ordered Hf₀.₅Zr₀.₅O₂ (space group Pc, monoclinic), V_{O}-V_{Hf} pair, polar orthorhombic phase, Hf and Zr in alternate (001) planes, charge -1, spin 1/2, on the O site with 2 Hf and 1 Zr at a mean 2.11 Å, about C1 symmetry, nucleus: Hf with 7 O at 2.06 to 2.25 Å, 3.82 Å from the atom with the most spin; r²SCAN on HSE06 geometries (remark: this charge is never the stable one; the isotropic part lacks core polarization); A_iso(¹⁷⁷Hf): -7.22 MHz; axial part (A∥ − A_iso)/2 of the ¹⁷⁷Hf hyperfine tensor: 1.28 MHz
product complex of the gas-phase ligand exchange Ti(N(CH3)2)3Cp + BH3 → TiH(N(CH3)2)2Cp + BH2N(CH3)2, singlet; ωB97M-V//ωB97X-D3(BJ) (remark: not checked against measurements); H − H(separated reactants) at 298 K: -178.5 kJ mol⁻¹
bare Ir(111) following sulfur adsorption, 3.9 × 10¹⁴ cm⁻² S added, reaction S(g) → S(surface), 0.76 nm² cell; RPBE//r²SCAN+rVV10 (remark: r2SCAN+rVV10 missed its lab check); ΔEr averaged over coverage from 0 to this value: -4.82 eV
reaction MoO2(acac)2(g) + 3 H2O(g) → Mo(s) + 1/2 C2H4(g) + 9 HCHO(g), acac: acetylacetonate; ωB97M-V with measured sublimation enthalpies (remark: this method missed its lab check); reaction enthalpy at 298 K: 9.74 eV
Si(100)-(2×1), with one F on each dimer atom, C atom (in C2H4O2; bonded to 2 O and C, and to Si of the surface) of reacted acetic acid (inserted into a surface Si-Si bond), coverage 0.85 per nm²; HSE06 ΔSCF on r²SCAN+rVV10 geometries (remark: not checked against measurements; other products may be lower); C 1s BE shift (reference: C attached to C and 2 O in AcOH vapor): -1.88 eV
zincite (ZnO), Si_{Zn}-Li_{Zn} pair, charge +1, atom: Si with 4 O at 1.64 to 1.67 Å, part of the defect; r²SCAN ΔSCF (remark: such values missed their lab check; the frozen core may make Si's shifts 10 to 20% too large); Si 2p XPS chemical shift vs. Si on the Zn site (q = +2): -0.48 eV; initial-state contribution to the Si 2p core-level shift relative to substitutional Si on the Zn site in charge state +2: -0.51 eV; final-state component of the Si 2p CLS (vs. Si_Zn with q = +2): 0.03 eV
rutile GeO₂ (space group P4₂/mnm, tetragonal), Al_{Ge}, charge 0, spin 1/2, about Cs symmetry, nucleus: Ge with 6 O at 1.83 to 2.02 Å, 2.02 Å from the atom with the most spin; r²SCAN on HSE06 geometries; ⁷³Ge quadrupolar coupling constant: -14.2 MHz; integrated spin magnetization in the atom's Voronoi volume: -0.007 electrons
amorphous SiO₂ with a surface OH density of 4.1 nm⁻², etch step (*O)2SiF2 + CHF3(g) → (*O)SiF3 + *OCHF2 (CHF3 breaking the Si-O back bond; once the site has reacted with 1 HF), at the Si that starts bonded to F at 1.57, F at 1.58, O at 1.60 and O at 1.61 Å, whose 1.61 Å bond breaks, 1.45 nm² cell; r²SCAN+rVV10 (remark: one patch of a glass that a learned potential made; one site of one small amorphous model; the saddle may be that of another motion; the surface is metastable, as it has a lower form); Si-F distance at the transition state (a bond that the reaction forms): 1.68 Å; O-C distance at the transition state (a bond that the reaction forms): 2.47 Å; fluorine–carbon separation in the transition state for the bond that breaks: 2.43 Å; silicon–oxygen separation in the transition state for the bond that breaks: 1.71 Å